| formula | symmetry | method | result |
|---|---|---|---|
| SBr3AsF6 | No. 14 | r2SCAN+rVV10 | unsigned quadrupole coupling constant (QCC) of S 25.7 MHz; highest S NQR frequency 12.9 MHz |
| Sn4AlAg3Ba2 | No. 115 | r2SCAN | unsigned quadrupole coupling constant (QCC) of Al 4.59 MHz; highest Al NQR frequency 1.38 MHz |
| Cu2Bi2SrO4Te2 | No. 139 | r2SCAN+rVV10 | unsigned quadrupole coupling constant (QCC) of Bi 268 MHz; highest Bi NQR frequency 44.7 MHz; main component Vzz of the EFG tensor at Cu 1.26 ×10²¹ V/m²; EFG asymmetry parameter η at the Cu site 0.00; unsigned quadrupole coupling constant (QCC) of Cu 6.73 MHz; highest Cu NQR frequency 3.36 MHz |
| VCrFe14 | Cmmm | r2SCAN | unsigned quadrupole coupling constant (QCC) of Cr 4.81 MHz; highest Cr NQR frequency 2.68 MHz |
| Bi4Mg2SrBa | No. 107 | r2SCAN+rVV10 | unsigned quadrupole coupling constant (QCC) of Sr 5.01 MHz; highest Sr NQR frequency 0.835 MHz; main component Vzz of the EFG tensor at Mg 0.07 ×10²¹ V/m²; EFG asymmetry parameter η at the Mg site 0.75; unsigned quadrupole coupling constant (QCC) of Mg 0.316 MHz; highest Mg NQR frequency 0.087 MHz |
| CuInO3 | R3m | r2SCAN | unsigned quadrupole coupling constant (QCC) of In 181 MHz; highest In NQR frequency 30.1 MHz |
| CrBaRbO4 | No. 62 | r2SCAN+U | unsigned quadrupole coupling constant (QCC) of Ba 62.1 MHz; highest Ba NQR frequency 33.4 MHz; main component Vzz of the EFG tensor at Cr 9.61 ×10²¹ V/m²; EFG asymmetry parameter η at the Cr site 0.15; unsigned quadrupole coupling constant (QCC) of Cr 34.9 MHz; highest Cr NQR frequency 17.5 MHz |
| InZnRhSr | No. 160 | r2SCAN | unsigned quadrupole coupling constant (QCC) of In 3.96 MHz; highest In NQR frequency 0.660 MHz |